Computed values

aqueous conversion of [Au(SO4)2(H2O)2]⁻ (square planar, singlet, ligand bound by 2 sulfuryl O) to [Au(HSO4)(SO4)(OH)]⁻ (square planar, singlet, ligand bound by 3 sulfuryl O, protonated at sulfuryl O), balanced by liquid water; ligand, in any protonation state: sulfate by ωB97M-V/SMD//B3LYP-D4 with no outer waters (remark: not checked against measurements) -> standard Gibbs energy change (ΔG°, 25 °C) 1.4 kJ mol⁻¹
aqueous conversion of [Ti(C2H3O2)(H2O)5]²⁺ (pentagonal bipyramidal, doublet, ligand bound by 2 carboxyl O) to [Ti(C2H3O2)(H2O)6]²⁺ (square antiprismatic, doublet, ligand bound by 2 carboxyl O), balanced by liquid water; ligand, in any protonation state: acetate by LC-ωPBE-D3(BJ)/SMD//B3LYP-D4 with no outer waters (remark: not checked against measurements) -> standard Gibbs energy change (ΔG°, 25 °C) 31.5 kJ mol⁻¹
the aqueous conversion of [WF(OH)4(H2O)]⁻ (octahedral, triplet) to [WOF(OH)2]⁻ (square planar, singlet), balanced by liquid water by r2SCAN-D4/SMD//B3LYP-D4 with no outer waters (remark: not checked against measurements) -> standard Gibbs energy change (ΔG°, 25 °C) -2.7 kJ mol⁻¹
aqueous conversion of [Hf(C4H6NO4)(OH)3(H2O)2] (distorted octahedral, singlet, ligand bound by 1 carboxyl O, protonated at amine N) to [Hf(C4H6NO4)(OH)3(H2O)] (octahedral, singlet, ligand bound by 2 carboxyl O, protonated at amine N), balanced by liquid water; ligand, in any protonation state: L-aspartate by LC-ωPBE-D3(BJ)/SMD//B3LYP-D4 with no outer waters (remark: not checked against measurements) -> standard Gibbs energy change (ΔG°, 25 °C) 4.2 kJ mol⁻¹
aqueous conversion of C4H5O5⁻ (singlet, protonated at alcohol O and carboxyl O) to C4H5O5⁻ (singlet, closed by a hydrogen bond from an acidic OH to another of its oxygens, protonated at alcohol O and carboxyl O), ligand, in any protonation state: L-malate by PBE0-D3(BJ)/SMD//B3LYP-D4 with no outer waters (remark: not checked against measurements) -> standard Gibbs energy change (ΔG°, 25 °C) -19.9 kJ mol⁻¹
aqueous conversion of [Ru(NH3)2(H2O)4]⁴⁺ (octahedral, triplet) to [Ru(NH3)2(H2O)5]⁴⁺ (capped trigonal prismatic, singlet), reaction balanced with liquid water by LC-ωPBE-D3(BJ)/SMD//B3LYP-D4 with no outer waters (remark: not checked against measurements) -> standard Gibbs energy change (ΔG°, 25 °C) 61.7 kJ mol⁻¹
aqueous conversion of [CeF4(H2O)3]⁻ (distorted capped trigonal prismatic, doublet) to [CeF4(H2O)]⁻ (trigonal bipyramidal, doublet), reaction balanced with liquid water by r2SCAN-D4/SMD//B3LYP-D4 with no outer waters (remark: not checked against measurements; Ce's f orbital was held fixed, which can move it by several kJ/mol) -> standard Gibbs energy change (ΔG°, 25 °C) -9.8 kJ mol⁻¹
aqueous conversion of [Mn(C2O4)(OH)(H2O)3]⁻ (octahedral, sextet, ligand bound by 2 carboxyl O) to [Mn(C2O4)(OH)(H2O)]⁻ (tetrahedral, sextet, ligand bound by 2 carboxyl O), balanced by liquid water; ligand, in any protonation state: oxalate by LC-ωPBE-D3(BJ)/SMD//B3LYP-D4 with no outer waters (remark: not checked against measurements) -> standard Gibbs energy change (ΔG°, 25 °C) -3.5 kJ mol⁻¹
aqueous conversion of [Zr(C2H3O3)(OH)(H2O)5]²⁺ (dodecahedral, singlet, ligand bound by 1 alcohol OH and 1 carboxyl O, protonated at coordinated alcohol O) to [Zr(C2H3O3)(OH)(H2O)4]²⁺ (pentagonal bipyramidal, singlet, ligand bound by 1 alcohol OH and 1 carboxyl O, protonated at coordinated alcohol O), balanced by liquid water; ligand, in any protonation state: glycolate by PBE0-D3(BJ)/SMD//B3LYP-D4 with no outer waters (remark: not checked against measurements) -> standard Gibbs energy change (ΔG°, 25 °C) -12.8 kJ mol⁻¹
aqueous conversion of [Cr(C6H5O7)(OH)(H2O)2]⁻ (octahedral, quartet, ligand bound by 1 alcohol O and 2 carboxyl O, protonated at carboxyl O) to [Cr(C6H4O7)(H2O)3]⁻ (octahedral, quartet, ligand bound by 1 alcohol O and 2 carboxyl O), balanced by liquid water; ligand, in any protonation state: citrate by PBE0-D3(BJ)/SMD//B3LYP-D4 with no outer waters (remark: not checked against measurements) -> standard Gibbs energy change (ΔG°, 25 °C) 21.2 kJ mol⁻¹
aqueous conversion of [Sn(H3SiO4)(OH)4(H2O)]⁻ (octahedral, singlet, ligand bound by 1 O, protonated at O ×3) to [Sn(H3SiO4)(OH)4]⁻ (trigonal bipyramidal, singlet, ligand bound by 1 O, protonated at O ×3), balanced by liquid water; ligand, in any protonation state: silicate by PBE0-D3(BJ)/SMD//B3LYP-D4 with no outer waters (remark: not checked against measurements) -> standard Gibbs energy change (ΔG°, 25 °C) 0.4 kJ mol⁻¹
aqueous conversion of [Cd(SO4)2(H2O)4]²⁻ (octahedral, singlet, ligand bound by 2 sulfuryl O) to [Cd(SO4)2(H2O)3]²⁻ (octahedral, singlet, ligand bound by 3 sulfuryl O), balanced by liquid water; ligand, in any protonation state: sulfate by r2SCAN-D4/SMD//B3LYP-D4 with no outer waters (remark: not checked against measurements) -> standard Gibbs energy change (ΔG°, 25 °C) 11.0 kJ mol⁻¹
aqueous conversion of [Sn(NH2OH)(H2O)4]²⁺ (roughly square pyramidal, singlet, ligand bound by 1 O on N, protonated at amine N) to [Sn(NH2OH)(H2O)3]²⁺ (seesaw, singlet, ligand bound by 1 O on N, protonated at amine N), balanced by liquid water; ligand, in any protonation state: hydroxylamine by ωB97M-V/SMD//B3LYP-D4 with no outer waters (remark: not checked against measurements) -> standard Gibbs energy change (ΔG°, 25 °C) -0.7 kJ mol⁻¹
aqueous conversion of [TeOF(OH)2]⁻ (seesaw, singlet) to [TeO2F]⁻ (trigonal pyramidal, singlet), reaction balanced with liquid water by r2SCAN-D4/SMD//B3LYP-D4 with no outer waters (remark: not checked against measurements) -> standard Gibbs energy change (ΔG°, 25 °C) 12.4 kJ mol⁻¹
the aqueous conversion of [Bi(NH2OH)2(H2O)6]³⁺ (distorted dodecahedral, singlet, ligand bound by 2 O on N, protonated at amine N ×2) to [Bi(NH2OH)2(H2O)5]³⁺ (capped trigonal prismatic, singlet, ligand bound by 2 O on N, protonated at amine N ×2), balanced by liquid water; ligand, in any protonation state: hydroxylamine by ωB97M-V/SMD//B3LYP-D4 with no outer waters (remark: not checked against measurements) -> standard Gibbs energy change (ΔG°, 25 °C) -5.8 kJ mol⁻¹
aqueous conversion of [Hg(C2H8N2)(OH)(H2O)]⁺ (distorted seesaw, singlet, ligand bound by 2 amine N) to [Hg(C2H8N2)(OH)]⁺ (T-shaped, singlet, ligand bound by 2 amine N), balanced by liquid water; ligand, in any protonation state: ethylenediamine by LC-ωPBE-D3(BJ)/SMD//B3LYP-D4 with no outer waters (remark: not checked against measurements) -> standard Gibbs energy change (ΔG°, 25 °C) -7.6 kJ mol⁻¹
the aqueous conversion of [Te(PO4)(OH)5]²⁻ (octahedral, singlet, ligand bound by 1 phosphoryl O) to [TeO(HPO4)(OH)4]²⁻ (octahedral, singlet, ligand bound by 1 phosphoryl O, protonated at phosphoryl O), balanced by liquid water; ligand, in any protonation state: phosphate by LC-ωPBE-D3(BJ)/SMD//B3LYP-D4 with no outer waters (remark: not checked against measurements) -> standard Gibbs energy change (ΔG°, 25 °C) -5.6 kJ mol⁻¹
the aqueous conversion of [La(C6H6O7)(H2O)7]⁺ (capped square antiprismatic, singlet, ligand bound by 2 carboxyl O, protonated at alcohol O and carboxyl O) to [La(C6H6O7)(H2O)6]⁺ (dodecahedral, singlet, ligand bound by 2 carboxyl O, protonated at alcohol O and carboxyl O), balanced by liquid water; ligand, in any protonation state: citrate by LC-ωPBE-D3(BJ)/SMD//B3LYP-D4 with no outer waters (remark: not checked against measurements) -> standard Gibbs energy change (ΔG°, 25 °C) -20.5 kJ mol⁻¹
the aqueous conversion of [VCl2(OH)2(H2O)2]⁻ (octahedral, triplet) to [VCl2(OH)2]⁻ (tetrahedral, triplet), balanced by liquid water by PBE0-D3(BJ)/SMD//B3LYP-D4 with no outer waters (remark: not checked against measurements) -> standard Gibbs energy change (ΔG°, 25 °C) 1.2 kJ mol⁻¹
the aqueous conversion of [Mn(C6H5O7)(OH)(H2O)4]²⁻ (distorted octahedral, sextet, ligand bound by 1 carboxyl O, protonated at alcohol O) to [Mn(C6H5O7)(OH)]²⁻ (tetrahedral, sextet, ligand bound by 1 alcohol OH and 2 carboxyl O, protonated at coordinated alcohol O), balanced by liquid water; ligand, in any protonation state: citrate by ωB97M-V/SMD//B3LYP-D4 with no outer waters (remark: not checked against measurements) -> standard Gibbs energy change (ΔG°, 25 °C) -30.9 kJ mol⁻¹
aqueous conversion of [Co(NO3)2(H2O)4]⁺ (octahedral, singlet, ligand bound by 2 O) to [Co(NO3)2(H2O)3]⁺ (pentagonal bipyramidal, quintet, ligand bound by 4 O), balanced by liquid water; ligand, in any protonation state: nitrate by ωB97M-V/SMD//B3LYP-D4 with no outer waters (remark: not checked against measurements) -> standard Gibbs energy change (ΔG°, 25 °C) 26.1 kJ mol⁻¹
aqueous conversion of [Bi(C6H6O7)(H2O)5]⁺ (distorted dodecahedral, singlet, ligand bound by 1 alcohol OH and 2 carboxyl O, protonated at carboxyl O and coordinated alcohol O) to [Bi(C6H6O7)(H2O)4]⁺ (pentagonal bipyramidal, singlet, ligand bound by 1 alcohol OH and 2 carboxyl O, protonated at carboxyl O and coordinated alcohol O), balanced by liquid water; ligand, in any protonation state: citrate by ωB97M-V/SMD//B3LYP-D4 with no outer waters (remark: not checked against measurements) -> standard Gibbs energy change (ΔG°, 25 °C) -0.6 kJ mol⁻¹
aqueous conversion of [Zr(C2H4NO2)(C2H5NO2)(OH)(H2O)3]²⁺ (pentagonal bipyramidal, singlet, ligand bound by 1 amine N and 2 carboxyl O, protonated at amine N) to [Zr(C2H5NO2)2(OH)2(H2O)3]²⁺ (pentagonal bipyramidal, singlet, ligand bound by 2 carboxyl O, protonated at amine N ×2), balanced by liquid water; ligand, in any protonation state: glycinate by ωB97M-V/SMD//B3LYP-D4 with no outer waters (remark: not checked against measurements) -> standard Gibbs energy change (ΔG°, 25 °C) 28.3 kJ mol⁻¹
aqueous conversion of [La(C3H3O4)(H2O)8]²⁺ (tricapped trigonal prismatic, singlet, ligand bound by 1 carboxyl O, protonated at carboxyl O) to [La(C3H3O4)(H2O)7]²⁺ (capped square antiprismatic, singlet, ligand bound by 2 carboxyl O, protonated at carboxyl O), balanced by liquid water; ligand, in any protonation state: malonate by ωB97M-V/SMD//B3LYP-D4 with no outer waters (remark: not checked against measurements) -> standard Gibbs energy change (ΔG°, 25 °C) -8.7 kJ mol⁻¹